Simulation summary

## monoclinic BaMg5P4 (P2/c)
HSE06 hybrid DFT results
computed smallest direct band-gap energy E_g,dir: 2.19 eV